DFT results

crystal  symmetry  system  functional  remark  average change in zinc 2p binding energy from its perfect-crystal value for 2 atoms 1.9 Å from the defect center (initial-state approximation) [eV]  average change in zinc 2p binding energy from its perfect-crystal value for 2 atoms 2.5 Å from the defect center (initial-state approximation) [eV]  average change in selenium 3d binding energy from its perfect-crystal value for 4 atoms 3.6 Å from the defect center (initial-state approximation) [eV]  initial-state Se 3d core-level binding energy shift relative to the pristine crystal, averaged over 2 atoms at 3.8 Å from the defect center (lower value of 2 inequivalent site types at that distance) [eV]  initial-state Se 3d core-level binding energy shift relative to the pristine crystal, averaged over 2 atoms at 3.8 Å from the defect center (higher value of 2 inequivalent site types at that distance) [eV]  average change in zinc 2p binding energy from its perfect-crystal value for 2 atoms 4.2 Å from the defect center (initial-state approximation) [eV]
zinc-blende ZnSe  F-43m  vacancy of Se next to interstitial H, charge -1  DFT (r2SCAN)  such values missed their lab check, which had only other elements  -0.23  -0.73  -0.30  -0.46  -0.24  -0.26